Simulation summary

| compound | space group | system | method | remark | formation energy [eV/atom] |
|---|---|---|---|---|---|
| ordered Sn0.5Ge0.5O2 | P-421m | - | MACE-MPA-0+D3(BJ) (machine-learned potential) | - | -1.9 |
| NbMoSe2S2 | P-6m2 | m/n superlattice, m = 2, n = 2 | PBE+D3(BJ) | - | -0.9 |
| Hf4CN | I-4m2 | - | DFT-r2SCAN | doubtful: it includes the strain energy of another functional's geometry | -1.1 |
| BaLaAl4 | P6/mmm | - | PW91 | doubtful: it includes the strain energy of another functional's geometry | -0.4 |